Computed values

A neutral S vacancy (site 2 of 4) in InGa7Se4S4 in Pm (32-atom cell, from the pure elements) was studied in r2SCAN+D3(BJ)-ATM, where its E_f equals 3.54 eV.
A neutral Ti vacancy in ZrTi2N3 in I4/mmm (30-atom cell, from the pure elements) was studied in SevenNet-l3i5 (machine-learned potential), where its E_f equals 2.99 eV.
Within HSE06, neutral F at an interstitial site in MnPbTeO6 in P312 (27-atom cell, from the pure elements) (remark: not the ground state; doubtful: it includes the strain energy of another functional's geometry) is found to have an E_f of 1.08 eV.
Neutral Ga on the Ni site (next to 6 Ga, 1 Ge and 6 Ni) in Ni4Ga3Ge in R3 (32-atom cell, from the pure elements) was studied in r2SCAN, where its E_f equals 2.10 eV.
Within HSE06, a neutral O vacancy (next to 2 Bi) in Ba3FeBi2O9 in P-3m1 (30-atom cell, from the pure elements) (remark: doubtful: it includes the strain energy of another functional's geometry) is found to have an E_f of 1.91 eV.
Within PET-OMAD-S (machine-learned potential), neutral H at an interstitial site in La2Pd3AlSi4 in P-4m2 (40-atom cell, from the pure elements) is found to have an E_f of 0.33 eV.
A neutral S vacancy (next to 4 Pb and 2 Sn) in Pb3SnS4 in P-1 (32-atom cell, from the pure elements) was studied in HSE06 (remark: doubtful), where its E_f equals 2.01 eV.
Within optPBE-vdW, a neutral Te vacancy (site 1 of 3) in Hf2TiTe6 in P-3m1 (36-atom cell, from the pure elements) (remark: doubtful: it includes the strain energy of another functional's geometry) is found to have an E_f of 3.09 eV.
A neutral W vacancy (next to 4 Ta and 4 W) in Ta2Nb2W7Mo in P3m1 (36-atom cell, from the pure elements) was studied in PBEsol, where its E_f equals 4.11 eV.
Within MACE-MPA-0 (machine-learned potential), a neutral Ba vacancy in Ba2GaAl4Si3 in P-4m2 (30-atom cell, from the pure elements) is found to have an E_f of 2.25 eV.
A neutral Y vacancy in YZrSb in I4/mmm (30-atom cell, from the pure elements) was studied in PBEsol, where its E_f equals 2.91 eV.
Within r2SCAN, a neutral Al-on-Ti antisite in TiCo5Al4 in P4/mmm (40-atom cell, from the pure elements) (remark: doubtful: it includes the strain energy of another functional's geometry) is found to have an E_f of -1.48 eV.
A neutral Ge vacancy in LiLuPdGe in F-43m (32-atom cell, from the pure elements) was studied in PBEsol, where its E_f equals 3.66 eV.
A neutral Ge vacancy in SnGeSi in P-3m1 (24-atom cell, from the pure elements) was studied in PBEsol (remark: doubtful), where its E_f equals -0.21 eV.
Within AM05, neutral Pd on the Zn site (site 1 of 5) in Ca2PdZn7 in P-4m2 (30-atom cell, from the pure elements) (remark: doubtful: it includes the strain energy of another functional's geometry) is found to have an E_f of -0.72 eV.
Neutral W on the Hf site (site 2 of 3) in Hf3Ti2W3C4 in P3m1 (48-atom cell, from the pure elements) was studied in SG4 (remark: doubtful: it includes the strain energy of another functional's geometry), where its E_f equals 0.42 eV.